Simulation summary

1. InGaZnO4 (amorphous, quench rate = 270 K/ps), In atom (bonded to 5 O; to 6 O without the defect; 2.49 Å from the defect) at an O vacancy holding one H (charge -1; as H on metal; the missing O was bonded to 2 In and 2 Ga; nearest metals Ga at 1.8 Å, Ga at 2.3 Å, In at 2.5 Å, Zn at 3.4 Å and In at 3.5 Å): HSE06 on r2SCAN geometries (remark: such values missed their lab check, which had only other elements; a learned potential made the glass; the structure isn't a minimum in HSE06; it may ionize in a larger cell; metals trap two of the electrons, and in HSE06 such forms are almost never as stable as charge +1; includes a lasting rearrangement of the glass; the sign means little, as η is near 1) ¹¹⁵In quadrupolar coupling constant C_Q 187 MHz
2. a-In–Ga–Zn–O with cation ratio In:Ga:Zn = 3:1:1, In atom (bonded to 5 O at 2.07 to 2.22 Å) (the lower in coupling of 2 such), defect-free, melt-quenched sample 2: HSE06 on r2SCAN geometries (remark: such values missed their lab check, which had only other elements; a learned potential made the glass) ¹¹⁵In quadrupolar coupling constant C_Q 165 MHz
3. amorphous In-Zn oxide (In:Zn = 1:3), In atom (bonded to 6 O at 2.19 to 2.30 Å), defect-free, quenched sample 4: r2SCAN (remark: such values missed their lab check, which had only other elements; a learned potential made the glass) ¹¹⁵In quadrupolar coupling constant C_Q 130 MHz, asymmetry η_Q of the quadrupole coupling tensor 0.34
4. In2O3 in the amorphous state, In atom (bonded to 5 O; 4.00 Å from the defect) at an O vacancy (charge +2; the missing O was bonded to 3 In; nearest metals In at 2.5 Å, In at 2.9 Å, In at 3.2 Å, In at 3.6 Å and In at 3.8 Å): LAK on r2SCAN geometries (remark: such values missed their lab check, which had only other elements; a learned potential made the glass; includes a lasting rearrangement of the glass; the sign means little, as η is near 1) ¹¹⁵In quadrupolar coupling constant C_Q -150 MHz
5. amorphous In-Ga-Zn oxide (In:Ga:Zn = 2:1:2), In atom (bonded to 6 O at 2.11 to 2.28 Å), defect-free, quenched sample 4: LAK on r2SCAN geometries (remark: such values missed their lab check, which had only other elements; a learned potential made the glass) ¹¹⁵In quadrupolar coupling constant C_Q 145 MHz
6. amorphous In-Ga-Zn oxide (In:Ga:Zn = 3:1:2), In atom (bonded to 4 O at 2.04 to 2.19 Å), defect-free, quenched sample 5: r2SCAN with semicore states (remark: such values missed their lab check, which had only other elements; a learned potential made the glass) ¹¹⁵In quadrupolar coupling constant C_Q 318 MHz
7. amorphous In-Zn-O with In:Zn = 5:1, In atom (bonded to 5 O; 3.14 Å from the defect) at an O vacancy holding one H (charge +1; as H on metal; the missing O was bonded to 3 In; nearest metals In at 2.1 Å, In at 2.3 Å, In at 2.5 Å, In at 3.1 Å and In at 3.2 Å): HSE06 on r2SCAN geometries (remark: such values missed their lab check, which had only other elements; a learned potential made the glass) ¹¹⁵In quadrupolar coupling constant C_Q 235 MHz
8. a-In–Ga–Zn–O with cation ratio In:Ga:Zn = 2:1:1, In atom (bonded to 5 O; to 4 O without the defect; 3.86 Å from the defect) at interstitial H (charge -1; as H on metal; nearest metals In at 1.8 Å, In at 2.3 Å, Zn at 2.4 Å, Zn at 3.0 Å and Zn at 3.1 Å): LAK on r2SCAN geometries (remark: such values missed their lab check, which had only other elements; a learned potential made the glass; usually not the lowest form at this charge) ¹¹⁵In quadrupolar coupling constant C_Q 240 MHz
9. a-In–Ga–Zn–O with cation ratio In:Ga:Zn = 1:1:4, In atom (bonded to 5 O; to 6 O without the defect; 3.58 Å from the defect) at an O vacancy holding one H (charge +1; as H on metal; the missing O was bonded to 4 Zn; nearest metals Zn at 2.0 Å, Zn at 2.0 Å, Zn at 2.0 Å, Zn at 3.0 Å and Zn at 3.4 Å): LAK on r2SCAN geometries (remark: such values missed their lab check, which had only other elements; a learned potential made the glass) ¹¹⁵In quadrupolar coupling constant C_Q -187 MHz
10. a-In–Ga–Zn–O with cation ratio In:Ga:Zn = 2:2:1, In atom (bonded to 6 O at 2.06 to 2.60 Å), defect-free, melt-quenched sample 7: r2SCAN with semicore states (remark: such values missed their lab check, which had only other elements; a learned potential made the glass) ¹¹⁵In quadrupolar coupling constant C_Q 258 MHz
11. a-In–Ga–Zn–O with cation ratio In:Ga:Zn = 2:1:3, In atom (bonded to 6 O; 2.74 Å from the defect) (the lower in coupling of 2 such) at interstitial H (charge -1; as a hydroxyl; nearest metals Zn at 2.4 Å, Ga at 2.5 Å, In at 2.7 Å, In at 2.7 Å and In at 2.7 Å): r2SCAN (remark: such values missed their lab check, which had only other elements; a learned potential made the glass; metals trap two of the electrons, and in HSE06 such forms are almost never as stable as charge +1; includes a lasting rearrangement of the glass) ¹¹⁵In quadrupolar coupling constant C_Q -207 MHz, asymmetry η_Q of the quadrupole coupling tensor 0.61
12. amorphous In-Ga-Zn oxide (In:Ga:Zn = 10:1:1), In atom (bonded to 5 O at 2.10 to 2.18 Å) (the highest in coupling of 3 such), defect-free, quenched sample 2: r2SCAN (remark: such values missed their lab check, which had only other elements; a learned potential made the glass) ¹¹⁵In quadrupolar coupling constant C_Q 183 MHz, asymmetry η_Q of the quadrupole coupling tensor 0.86
13. a-In–Ga–Zn–O with cation ratio In:Ga:Zn = 4:1:1, In atom (bonded to 5 O; to 6 O without the defect; 2.67 Å from the defect) at an O vacancy holding one H (charge -1; as H on metal; the missing O was bonded to 2 In, 1 Ga and 1 Zn; nearest metals Zn at 1.8 Å, In at 1.8 Å, Zn at 2.5 Å, In at 2.7 Å and In at 3.5 Å): LAK on r2SCAN geometries (remark: such values missed their lab check, which had only other elements; a learned potential made the glass; it may ionize in a larger cell; metals trap two of the electrons, and in HSE06 such forms are almost never as stable as charge +1) ¹¹⁵In quadrupolar coupling constant C_Q 203 MHz
14. a-In–Ga–Zn–O with cation ratio In:Ga:Zn = 1:1:2, In atom (bonded to 5 O at 2.04 to 2.20 Å) (the higher in coupling of 2 such), defect-free, melt-quenched sample 5: r2SCAN with semicore states (remark: such values missed their lab check, which had only other elements; a learned potential made the glass) ¹¹⁵In quadrupolar coupling constant C_Q 262 MHz
15. amorphous In-Ga oxide (In:Ga = 1:1), In atom (bonded to 5 O; 3.92 Å from the defect) at an O vacancy holding one H (charge +1; as H on metal; the missing O was bonded to 1 In and 3 Ga; nearest metals Ga at 1.8 Å, In at 2.0 Å, Ga at 2.5 Å, Ga at 2.7 Å and Ga at 3.0 Å): LAK on r2SCAN geometries (remark: such values missed their lab check, which had only other elements; a learned potential made the glass) ¹¹⁵In quadrupolar coupling constant C_Q 312 MHz